Computed values

Zn5Hg2STe6 (R3m) was studied in PET-OMat-S (machine-learned potential), where its K0 equals 40 GPa.
Hg3MgSe2Te2 (P3m1) (at 8 GPa) was studied in PBEsol, where its unit cell dimension a equals 4.253 Å, its unit cell dimension c equals 14.01 Å, its volumetric mass density equals 7.866 g cm⁻³, its mean NN distance equals 2.587 Å and its mean Hg-site bond distance (CN = 4) equals 2.608 Å.
Bi3AuCu2Ca6 (Immm) was studied in HSE06, where its cell volume per atom equals 27 Å3/atom.
Within HSE06, CdZnPt2Sr (I-4m2) (on the lattice of SrPt2ZnIn) is found to have a calculated energy gap of 0.0 eV.